Simulation summary

1. α-cristobalite SiO2(101) with 4.9 single silanols per nm², reaction O-Pd(acac)* + HCOOH → O-Pd(O2CH)* + Hacac (co-reactant's ligand exchange; following O-H* + Pd(acac)2 → O-Pd(acac)* + Hacac; the grafted Pd is bonded to one O and one OH of the surface), 1.63 nm² cell: HSE06-D3(BJ)//r2SCAN+rVV10 (remark: not checked against measurements) adsorption energy before reaction (negative if bound) -0.88 eV, reaction energy (from the separated reactants to the separated products, at the best site found) 0.93 eV, reaction energy (from the separated reactants to the adsorbed products, before desorption) 0.51 eV
2. amorphous InZnO_x (In/Zn = 2/1), O atom (neighbours Zn at 2.07 Å (which has 4 O), Zn at 2.07 Å (4 O), In at 2.10 Å (5 O), In at 2.11 Å (6 O)), defect-free, quenched sample 2, 1 eV broadening, energy scale calibrated to ZnO's measured peak: r2SCAN with half a core hole (remark: not checked against measurements; a learned potential made the glass) peak cross-section of the O K-edge absorption (1st of 4 peaks) 0.81 Mb, peak cross-section of the O K-edge absorption (2nd of 4 peaks) 0.81 Mb, peak cross-section of the O K-edge absorption (3rd of 4 peaks) 0.89 Mb, peak cross-section of the O K-edge absorption (4th of 4 peaks) 0.59 Mb
3. acid dissociation [Ta(C6H5O7)(OH)3]⁻ ⇌ [TaO(C6H5O7)(OH)2]²⁻ + H⁺ in aqueous solution, ligand, in any protonation state: citrate: LC-ωPBE-D3(BJ)/SMD//B3LYP-D4 with no outer waters and a literature proton hydration energy (remark: the same calculation in ωB97M-V/SMD missed its lab check; the method's mean absolute error on like measurements is 4.1 log units) pKa at 25 °C 8.3
4. gas-phase dissociative ionization e⁻ + S(NMe2)2 → S(NMe2) + NMe2⁺ (rearranged) + 2 e⁻: ωB97M-V//ωB97X-D3(BJ) (remark: not checked against measurements) thermochemical threshold energy at 0 K 7.82 eV
5. AlCl overlayer on Rh(100), 1.16 nm² cell: rev-vdW-DF2 (remark: the surface itself rearranges) work function (12.9 per nm²) 5.50 eV, mean Bader charge per adsorbate (12.9 per nm²) 1.23 e
6. copper dialuminide [I4/mcm], self-supporting film (orientation (101), thickness 1.12 nm), 18 atomic layers, both faces Al-terminated and cut 0.34 Å above the next Cu layer, with 4.3 F atoms/nm² adsorbed in an ordered layer on the top face: PBEsol on rescaled r2SCAN geometries (remark: not checked against measurements; for the clean film: partly reconstructed from the ideal cut) adsorption energy per F atom (against ½ F2, negative if bound, without zero-point energy) -4.22 eV
7. gallium nitride, Be_{Ga}–S_{N} pair, charge 0, Cs symmetry, local vibrational mode: the 2nd highest of 5, in a phonon gap: PBEsol at r2SCAN's lattice (remark: its lab check passed, but had no case like this) harmonic wavenumber 445 cm-1
8. gaseous SnCl(NH2)3, name: triamidochlorotin: binary-encounter-Bethe (BEB) theory on G0W0 levels//ωB97X-D3(BJ) (remark: not checked against measurements) electron energy at the peak of the ionization cross section 72 eV
9. hydroxylated monoclinic HfO2(-111), with 2.3 terminal OH and 2.3 bridging OH per nm², reaction O-H* + GeF4 → O-GeF3* + HF (first ligand exchange), 1.31 nm² cell: r2SCAN+rVV10 zero-point correction to the transition-state energy (relative to the separated reactants) 0.03 eV, zero-point correction to the reaction energy (from the separated reactants to the separated products) -0.04 eV
10. gaseous RhH(SH)Cl3: r2SCAN-D4//ωB97X-D3(BJ) (remark: the singlet is spin-contaminated, so the true gap may be twice this; a species has a lower, rearranged form) energy of the singlet relative to the triplet 3.3 kJ/mol
11. amorphous Ga2O3 (a-Ga2O3), H on metal at an O vacancy holding two H (charge 0): LAK on r2SCAN geometries (remark: such values missed their lab check, which had only other elements; a learned potential made the glass) size of the quadrupole coupling C_Q of ²H (mean over 16 sites) 0.081 MHz, size of the quadrupole coupling C_Q of ²H (lowest of 16 sites) 0.052 MHz, size of the quadrupole coupling C_Q of ²H (highest of 16 sites) 0.109 MHz, scatter (1σ) of the size of the quadrupole coupling C_Q of ²H (over 16 sites) 0.015 MHz, size of the quadrupole coupling C_Q of ²H (mean over the 5 sites where it's bonded to 1 Ga) 0.081 MHz, size of the quadrupole coupling C_Q of ²H (mean over the 10 sites where it's bonded to 2 Ga) 0.082 MHz
12. rutile magnesium fluoride [P4_2/mnm], Ce_{Mg} defect: hybrid DFT (HSE06) (remark: this charge state isn't settled) distance from the Ce atom to its nearest neighbour, F (charge +2) 2.12 Å, displacement of the Ce atom from the lattice site (charge +2) 0.24 Å, distance from the Ce atom to its nearest neighbour, F (charge +1) 2.22 Å, displacement of the Ce atom from the lattice site (charge +1) 0.04 Å, distance from the Ce atom to its nearest neighbour, F (charge 0) 2.26 Å, displacement of the Ce atom from the lattice site (charge 0) 0.00 Å
13. iridium monosilicide [Pnma], Ca_{Si} defect, rich limits set by the pure elements or spontaneous vacancies, ignoring other compounds: RPBE on r2SCAN geometries (remark: not checked against measurements; may not be converged with the cell's size) solution energy (Ir-rich, Ca from bulk Ca) 1.43 eV, solution energy (Si-rich, Ca from bulk Ca) 2.75 eV
14. molybdenum disilicide [I4/mmm], V_{Si} defect: RPBE (remark: the same calculation in r2SCAN missed its lab check on diffusion in compounds) migration barrier (in the basal plane) 0.52 eV, migration barrier (along c) 1.11 eV
15. amorphous In2O3 (a-In2O3), In atom (bonded to 6 O; 3.44 Å from the defect) at an O vacancy holding one H (charge +1; as H on metal; the missing O was bonded to 4 In; nearest metals In at 2.0 Å, In at 2.4 Å, In at 2.5 Å, In at 2.6 Å and In at 3.4 Å): LAK on r2SCAN geometries (remark: such values missed their lab check, which had only other elements; a learned potential made the glass) quadrupole coupling C_Q of ¹¹⁵In 135 MHz
16. reaction Ni(tmeda)Cl2(g) + 2/7 O2(g) → Ni(s) + 6/7 tmeda(g) + 2/7 HCN(g) + 4/7 CO(g) + 2 HCl(g), tmeda: tetramethylethylenediamine: CCSD(T) with measured sublimation enthalpies reaction enthalpy at 298 K 1.23 eV